First-principles data

Calculations on AlSiCN (P3m1) with r2SCAN yield a per-axis rms displacement of Al atoms from equilibrium at 298 K of 0.055 Å, a per-axis rms displacement of Si atoms from equilibrium at 298 K of 0.050 Å, a per-axis rms displacement of C atoms from equilibrium at 298 K of 0.056 Å and a per-axis rms displacement of N atoms from equilibrium at 298 K of 0.056 Å. Calculations on RbCd(NO$_{2}$)$_{3}$ (R3) with r2SCAN yield a per-axis rms displacement of Rb atoms from equilibrium at 298 K of 0.157 Å, a per-axis rms displacement of Cd atoms from equilibrium at 298 K of 0.113 Å, a per-axis rms displacement of N atoms from equilibrium at 298 K of 0.132 Å and a per-axis rms displacement of O atoms from equilibrium at 298 K of 0.160 Å. With r2SCAN, we obtain for Na$_{3}$SbO$_{3}$ (I$\bar{4}$3m) a per-axis rms displacement of Na atoms from equilibrium at 298 K of 0.109 Å, a per-axis rms displacement of Sb atoms from equilibrium at 298 K of 0.087 Å and a per-axis rms displacement of O atoms from equilibrium at 298 K of 0.102 Å. Calculations on Sn$_{2}$SiS$_{4}$ (P2$_{1}$/c) with r2SCAN+rVV10 yield a per-axis rms displacement of Sn atoms from equilibrium at 298 K of 0.156 Å, a per-axis rms displacement of Si atoms from equilibrium at 298 K of 0.114 Å and a per-axis rms displacement of S atoms from equilibrium at 298 K of 0.131 Å. With r2SCAN, we obtain for LaSi$_{3}$N$_{5}$ (P2$_{1}$2$_{1}$2$_{1}$) a per-axis rms displacement of La atoms from equilibrium at 298 K of 0.069 Å, a per-axis rms displacement of Si atoms from equilibrium at 298 K of 0.054 Å and a per-axis rms displacement of N atoms from equilibrium at 298 K of 0.070 Å. With r2SCAN, we obtain for LuAsO$_{4}$ (I4$_{1}$/amd) a per-axis rms displacement of Lu atoms from equilibrium at 298 K of 0.063 Å, a per-axis rms displacement of As atoms from equilibrium at 298 K of 0.060 Å and a per-axis rms displacement of O atoms from equilibrium at 298 K of 0.088 Å. Calculations on CdZnTe2 (I-42d) with r2SCAN+rVV10 yield a per-axis rms displacement of Cd atoms from equilibrium at 298 K of 0.142 Å, a per-axis rms displacement of Zn atoms from equilibrium at 298 K of 0.132 Å and a per-axis rms displacement of Te atoms from equilibrium at 298 K of 0.117 Å. With r2SCAN, we obtain for SrPdGa3 (Cmcm) a per-axis rms displacement of Sr atoms from equilibrium at 298 K of 0.090 Å, a per-axis rms displacement of Pd atoms from equilibrium at 298 K of 0.092 Å and a per-axis rms displacement of Ga atoms from equilibrium at 298 K of 0.094 Å.